Calculated properties

Task: estimate the DFT-PBE result for Li₃PS₃Se (space group Aem2).
Answer: hole mass (harmonic mean over directions) 1.255 m_e and energy relative to the Cm order 0.873 meV/atom

Task: estimate the PBE+D3(BJ) result for GaInSSe (space group P3m1) (at 4 GPa).
Answer: hole mass (harmonic mean over directions) 0.234 m_e

Q: What does PW91 give for Ba₂LaO₆Ta (space group R3̄) (+1.5% biaxial strain in the (0001) plane) (remark: doubtful)?
A: The hole mass (harmonic mean over directions) is 2.433 m_e.

Task: estimate the DFT-PBEsol result for MgZnSn2O6 (space group R3) (on the lattice of MgZnGe2O6).
Answer: hole mass (harmonic mean over directions) 1.752 m_e

Q: What does DFT-PBEsol give for Y4In4AlGaN10 (space group Pm) (remark: doubtful)?
A: The hole mass (harmonic mean over directions) is 0.746 m_e.

Q: What does DFT-r2SCAN give for tetragonal lanthanum oxide chloride (space group P4/nmm) (remark: doubtful)?
A: The hole mass (harmonic mean over directions) is 1.155 m_e.

Task: estimate the DFT-PBEsol result for cubic strontium zirconium oxide (space group Pm3̄m) (remark: doubtful).
Answer: hole mass (harmonic mean over directions) 1.246 m_e

Q: What does PBE+U give for CoLiOSe (space group R3m) (at 4.5 GPa) (remark: doubtful)?
A: The hole mass (harmonic mean over directions) is 3.098 m_e.

Q: What does revPBE give for TaO2H (space group P4/mmm) (remark: doubtful)?
A: The hole mass (harmonic mean over directions) is 1.866 m_e.

Q: What does DFT-PBE give for Ti3N2O3 (space group Cmc21) (+0.8% biaxial strain in the (001) plane)?
A: The hole mass (harmonic mean over directions) is 1.770 m_e, the energy relative to the unstrained cell is 1.662 meV/atom and the mean in-plane stress, positive in tension is 2.960 GPa.

Q: What does DFT-PBE give for MgCu2O4 (space group I41/a) (at 1.5 GPa)?
A: The hole mass (harmonic mean over directions) is 2.898 m_e.

Q: What does DFT-PBE give for InLu₃N₄ (space group I4/mmm)?
A: The hole mass (harmonic mean over directions) is 0.302 m_e.

Task: estimate the DFT-r2SCAN result for BaCaTi2O6 (space group P4/mmm) (+3% biaxial strain in the (110) plane) (remark: doubtful).
Answer: hole mass (harmonic mean over directions) 1.227 m_e

Q: What does r2SCAN+D3(BJ)-ATM give for LaNbO₄ (lanthanum orthoniobate) (space group P4̄m2) (on the lattice of YNbO4)?
A: The hole mass (harmonic mean over directions) is 1.184 m_e.

Q: What does DFT-PBEsol give for AlN₂Y (space group P4̄m2)?
A: The hole mass (harmonic mean over directions) is 1.156 m_e, the shear modulus (Hill average) is 38.05 GPa, the Young's modulus (Hill average) is 105.1 GPa, the elastic constant C11 is 243.6 GPa and the elastic constant C12 is 68.23 GPa.

Q: What does DFT-PBEsol give for O₉Pb₃SnTi₂ (space group Pm) (+1% biaxial strain in the (001) plane)?
A: The hole mass (harmonic mean over directions) is 0.585 m_e, the energy relative to the unstrained cell is 1.609 meV/atom and the mean in-plane stress, positive in tension is 2.231 GPa.

Q: What does DFT-r2SCAN give for y-YDS (+2% uniaxial strain along [100])?
A: The hole mass (harmonic mean over directions) is 4.434 m_e.

Q: What does DFT-r2SCAN give for C₂PtRb₂ (space group P3̄m1) (remark: doubtful)?
A: The hole mass (harmonic mean over directions) is 0.428 m_e.

Task: estimate the DFT-r2SCAN result for BiSbO3 (space group R-3).
Answer: hole mass (harmonic mean over directions) 1.271 m_e

Q: What does BLYP give for Al₂GaN₄Sc (space group Pm) (remark: doubtful)?
A: The hole mass (harmonic mean over directions) is 3.617 m_e.

Q: What does DFT-r2SCAN give for K₃Nb₂O₉Ta (space group Amm2) (+4.5% biaxial strain in the (100) plane, other dimensions held) (remark: doubtful)?
A: The hole mass (harmonic mean over directions) is 1.776 m_e.

Task: estimate the DFT-r2SCAN result for AlCuFN (space group P3m1) (remark: doubtful).
Answer: hole mass (harmonic mean over directions) 3.606 m_e

Q: What does r2SCAN+rVV10 give for Cu₂Na₂O₆Te (space group C2/m) (remark: doubtful)?
A: The hole mass (harmonic mean over directions) is 3.594 m_e.

Q: What does DFT-PBEsol give for Ce₂HfO₆ (space group P3̄m1) (remark: doubtful)?
A: The hole mass (harmonic mean over directions) is 1.849 m_e.